crystal  symmetry  theory  remark  result
CsRbS  P42/mmc  DFT (r2SCAN)  -  m_h* (harmonic average over directions) 2.157 m_0
Li₂BeSnSe₄  I4̄  TM  -  m_h* (harmonic average over directions) 0.544 m_0
Sr₅Ca₃Ru₂N₈  P1  MS0  doubtful: the gap is so narrow that the bands may be inverted  m_h* (harmonic average over directions) 1.706 m_0
SrCd₃C₄N₈  R3̄m  DFT (r2SCAN)  doubtful  m_h* (harmonic average over directions) 0.792 m_0
AgHg2AlSe4  I-42m  mBJ  doubtful  m_h* (harmonic average over directions) 0.531 m_0
Cu₂BeSiS₃Se  Cm  r2SCAN+SOC  -  m_h* (harmonic average over directions) 0.595 m_0
CaSWO₆  P3  rMS-RPBEl  -  m_h* (harmonic average over directions) 6.041 m_0
Al2Sn4O11  P-1  rVV10  doubtful  m_h* (harmonic average over directions) 4.576 m_0
TlCdRhI₆  P312  DFT-PBEsol  -  m_h* (harmonic average over directions) 0.826 m_0; Voigt–Reuss–Hill shear modulus 6.39 GPa; VRH Young's modulus 17.12 GPa; C11 34.27 GPa; C12 20.15 GPa
Na₂RuO₂Cl₄  I4/mmm  r2SCAN+D3(BJ)  doubtful  m_h* (harmonic average over directions) 2.197 m_0
Mg₃BeO₄  P6₃mc  mBEEF  -  m_h* (harmonic average over directions) 1.223 m_0; mixing energy relative to BeO and MgO in the P63mc structure 61.49 meV per atom
NaAg₃Br₃I  Cm  DFT-PBEsol  -  m_h* (harmonic average over directions) 0.708 m_0; Voigt–Reuss–Hill shear modulus 3.48 GPa; VRH Young's modulus 9.75 GPa; highest zone-center phonon frequency of the computed cell 173.2 cm⁻¹; mixing energy relative to Ag₄Br₃I and Na₄Br₃I in the I4̄2m structure -3.216 meV per atom; polycrystalline Poisson's ratio ν (Hill average) 0.401
Al₃AsSb₂  P3m1  DFT (r2SCAN)  -  m_h* (harmonic average over directions) 0.219 m_0; Voigt–Reuss–Hill shear modulus 35.33 GPa; VRH Young's modulus 88.73 GPa; C11 112.5 GPa; C12 36.25 GPa
B₇NAs₆  R3  DFT (r2SCAN)  -  m_h* (harmonic average over directions) 0.340 m_0
RbAlAsH  P3m1  optPBE-vdW  doubtful  m_h* (harmonic average over directions) 0.316 m_0
Ba₂MgCl₆  P6̄2m  r2SCAN+D3(BJ)  -  m_h* (harmonic average over directions) 1.325 m_0
Sb₈Te₅S₇  Pm  TASK  -  m_h* (harmonic average over directions) 0.673 m_0
Ag₃C₃N₃Te₂S  Cm  DFT (LDA)  -  m_h* (harmonic average over directions) 0.430 m_0; mixing energy relative to AgCNS and AgCNTe in the R3m structure 3.362 meV per atom
Sn₄Si₃GeSe₁₂  P1  rVV10  -  m_h* (harmonic average over directions) 0.974 m_0; Voigt–Reuss–Hill shear modulus 14.13 GPa; VRH Young's modulus 35.46 GPa; highest zone-center phonon frequency of the computed cell 434.0 cm⁻¹; mixing energy relative to SnGeSe₃ and SnSiSe₃ in the P21/c structure 0.468 meV per atom; polycrystalline Poisson's ratio ν (Hill average) 0.255
CdZn₃SeTe₃  Amm2  DFT-PBEsol  -  m_h* (harmonic average over directions) 0.176 m_0; Voigt–Reuss–Hill shear modulus 21.58 GPa; VRH Young's modulus 56.71 GPa; polycrystalline Poisson's ratio ν (Hill average) 0.314; longitudinal sound speed in the polycrystalline material 3.732 km s⁻¹
Sr₄TeSe₃  R3̄m  DFT (r2SCAN)  -  m_h* (harmonic average over directions) 0.576 m_0
Rb₂BaSn₂Te₄  C2/m  DFT-PBEsol  doubtful  m_h* (harmonic average over directions) 0.706 m_0
HfSnSi₂O₈  I4̄m2  mBJ  -  m_h* (harmonic average over directions) 2.829 m_0
LiLuSTe  P3m1  LDA+SOC  -  m_h* (harmonic average over directions) 0.275 m_0